Q: What does MACE-MPA-0 (machine-learned potential) give for Si substituting for N (site 2 of 2) in B5N4P (Imm2) (1 in 20)?
A: The substitution energy is 5.8 eV.

Q: What does HSE06 hybrid DFT give for Ir on the Co site in CoNi<sub>3</sub>Ge<sub>2</sub>Si<sub>2</sub> (Amm2, #38) (site fraction 1/4)?
A: The substitution energy is -0.9 eV.

Task: estimate the r2SCAN meta-GGA result for Au on the Cu site in Ag<sub>3</sub>Cu<sub>2</sub> (I4/mmm, #139) (site fraction 1/10).
Answer: substitution energy -0.3 eV

Q: What does PET-OMat-S (machine-learned potential) give for Ge on the Bi site (11-fold site) in a sheet of CuBi (site fraction 1/16)?
A: The substitution energy is 0.3 eV.